## ordered Si₀.₇₅Ge₀.₂₅SSe in No. 1
r2SCAN+D3(BJ) results
mean distance from Ge to its 4 nearest neighbours: 2.294 Å

## Ag1 As4 Ba4 Li3 in No. 44, at the lattice parameters of Ba₄Li₃AgP₄
PBEsol results
lowest optical phonon at the zone centre (negative if imaginary): 69.13 cm⁻¹